First-principles data

r2SCAN+rVV10 gives Bi2SiS5 (space group P-1) a volume of 24.1 Å³ per atom. r²SCAN predicts that BaTi3Ga5 (space group Pmma) has a volume of 19.9 Å³ per atom. r²SCAN predicts that BaMg2Sn (space group Pnma) has a formation enthalpy of -0.32 eV atom⁻¹. r2SCAN+rVV10 gives RbKAgBi (space group Ama2) a formation enthalpy of -0.39 eV atom⁻¹. r²SCAN gives Ru2FeAl (space group Fm-3m) a density ρ of 9.03 g/cm³, a formation energy with respect to competing phases of -11 meV/atom, a cohesive energy per atom of 5.60 eV atom⁻¹ and a DOS at EF of 0.56 per eV per atom. r2SCAN+rVV10 gives Bi4O5S (space group P2/c) a volume of 17.3 Å³ per atom. PBEsol+DMFT at 600 K with a fixed double counting, paramagnetic predicts that VTe2 (space group C2/m) (double counting: fixed, kelvin: 600) has an Eg (DMFT, paramagnetic) of 0.0 eV, a m*/m_band (DMFT) of 2.20, an electronic specific heat coefficient γ per formula unit from dynamical mean-field theory of 19.7 mJ/(mol K²), a largest persistent on-site moment along one axis in the paramagnetic DMFT solution of 1.10 μ_B and a largest DMFT instantaneous on-site magnetic moment (z component) of 2.19 μ_B. r2SCAN+rVV10 gives RhVS4 (space group P-1) a total magnetic moment per atom of 0.00 μB per atom. r²SCAN predicts that GaTa3N6 (space group P1) has a volume of 12.5 Å³ per atom. r²SCAN predicts that Li2AgO2 (space group Immm) has a total magnetic moment per atom of 0.00 μB per atom. r2SCAN+rVV10 gives LaFeAl (space group P4/nmm) a formation enthalpy of -0.04 eV atom⁻¹. r2SCAN+rVV10 predicts that AuNbSe4 (space group P-1) has a density ρ of 7.48 g/cm³, a formation energy with respect to competing phases of 104 meV/atom, a cohesive energy per atom of 4.02 eV atom⁻¹ and a DOS at EF of 0.29 per eV per atom. r²SCAN predicts that KScO2 (space group I-42d) has a total magnetic moment per atom of 0.00 μB per atom. HSE06, with r2SCAN's spin-orbit correction gives Bi2Mg10Te7 (space group C2) (light: 520, lifetime: 1, gap: HSE06, bands: semilocal, hole mobility: 15) (remark: with an input set by hand) a computed cell absorber Eg of 1.91 eV. r²SCAN predicts that the (10-11) surface of VS (vanadium monosulfide) (space group P6_3/mmc) has a surface formation energy of 1.35 J/m2. r2SCAN+U+rVV10 gives Cr2SiO4 (space group Fddd) a modulus of rigidity of 69 GPa and a modulus of elasticity of 176 GPa.